Calculated properties

r²SCAN+rVV10//rev-vdW-DF2 gives the elementary step HCN* → CH* + N* on C-covered Ir(111) with 3.9 preadsorbed C atoms per nm² (periodic surface cell of 1.03 square nanometres) (remark: the same calculation in rev-vdW-DF2 missed its lab check on clean surfaces' barriers; the barrier may be too high, as the path starts above the reactants' lowest state; the layer rearranges into a higher form than its reference, and a lower one may exist; the search may have missed a lower arrangement of the layer) a reaction barrier measured from the adsorbed reactant of 1.50 eV, an activation barrier for the back reaction starting from separately adsorbed products of 1.82 eV, a TS energy vs. gas-phase reactant of 0.31 eV and a change in apparent activation energy relative to the clean surface, both measured from the gas phase of 1.11 eV.

GGA-PBEsol predicts that Y-doped wurtzite GaN with Y on 33.3% of cation sites (zero stress, single Ga32Y16N48 SQS, homogeneous polarization switching via the nonpolar h-BN-like phase) (remark: not checked against measurements) has an activation barrier for ferroelectric switching of 225.6 meV per formula unit and a reaction energy of polarization switching, E_final − E_initial, without dopant rearrangement of 0.3 meV per formula unit.

r²SCAN on HSE06 geometries gives an O–vacancy defect pair (O_i–Vac_Si) in β-Si3N4 (charge +3, spin 1/2, about C1 symmetry, nucleus: O with 2 N at 1.37 to 1.41 Å, part of the defect, 1.37 Å from the atom with the most spin) an electric quadrupole interaction constant eQV_zz/h of O-17 of 17.3 MHz and a ∫(ρ↑ − ρ↓) dV over the atom's Voronoi cell of 0.058 electrons.

transition-state theory on HSE06-D3(BJ)//r²SCAN+rVV10 predicts that MoO2Br2 adsorbed on AlN(0001) fully covered by NH2 and NH3 in a 3:1 ratio, one per top Al site (1.00 nm² periodic slab model) (remark: not checked against measurements; includes a surface proton's move; the polar slab has an unscreened field) has an activation energy for molecular desorption from the Arrhenius equation at 250 °C of 1.00 eV, a decadic logarithm of the molecular desorption rate constant in s⁻¹ at 150 °C of 7.0, a decadic logarithm of the molecular desorption rate constant in s⁻¹ at 250 °C of 9.3, a decadic logarithm of the molecular desorption rate constant in s⁻¹ at 350 °C of 10.9 and a decadic logarithm of the molecular desorption rate constant in s⁻¹ at 450 °C of 12.0.